Computed values

oxygen vacancy near the a-Al2O3/a-InGa3Zn2O8 interface (2.4 Å into the amorphous InGa3Zn2O8 from interface 1, at a site bonded to 2 Ga + 2 Zn) was studied in r²SCAN (remark: one site in one model; one charge is only metastable; the glass itself may hold the carrier; includes a wider rearrangement of the stack; not converged with the cell's size; a lower structure may be missing; the same calculation in HSE06 missed its lab check), where its +2/+1 trap level above the valence band edge of amorphous InGa3Zn2O8 equals 2.02 eV and its +2/0 trap level above the valence band edge of amorphous InGa3Zn2O8 equals 1.76 eV.

Within HISS, a Ga vacancy containing 2 extra H near the interface of an amorphous HfO2 film on amorphous InGa3Zn2O8 (3.0 Å into the amorphous InGa3Zn2O8 from interface 1) (remark: one site in one model; a metastable level in HSE06; the glass itself may hold the carrier; the passivant doesn't stay bonded at the defect; includes a wider rearrangement of the stack; an unsure charge correction; the same calculation in HSE06 missed its lab check) is found to have a +1/0 trap level above the valence band edge of amorphous InGa3Zn2O8 of 3.04 eV.